Q: What does MS2 give for NbPd4 (I4/m)?
A: The D(E) averaged from about 0.2 eV below to about 0.2 eV above E<sub>F</sub> is 0.771 states/eV per atom.

Q: What does PBEsol give for GaAl5N5P (P3m1) (+2% biaxial strain in the (0001) plane) (remark: doubtful)?
A: The energy relative to the unstrained structure is 8.967 meV per atom.

Q: What does PET-OMat-S (machine-learned potential) give for orthorhombic MoP<sub>2</sub> (Cmc2<sub>1</sub>, orthorhombic) (ε_[100] = -1%, uniaxial) (remark: without LO-TO splitting)?
A: The ω<sub>max</sub>(Γ) is 500 cm⁻¹.

Q: What does r2SCAN give for KRhO2 (Fd-3m) (remark: doubtful)?
A: The m<sub>e</sub>* is 2.29 m0.

Task: estimate the DD-RSH-CAM result for Cs2RbAsF6 (Fm-3m) (+1.6% uniaxial strain along [110]).
Answer: calculated E<sub>g</sub> 8.39 eV

Q: What does PBEsol give for trigonal ordered W<sub>0.5</sub>Mo<sub>0.5</sub>Al<sub>5</sub> (P312, trigonal)?
A: The electrical resistivity at 300 K is 12.1 uOhm cm.

Task: estimate the HSE06 result for tetragonal ZrV<sub>3</sub>P<sub>2</sub> (I4mm, tetragonal).
Answer: formation energy -1.05 eV/atom

Task: estimate the r2SCAN result for monoclinic Ni<sub>5</sub>Pd<sub>3</sub>Ag<sub>2</sub> (C2, monoclinic).
Answer: mean atomic volume 13.4 Å³/atom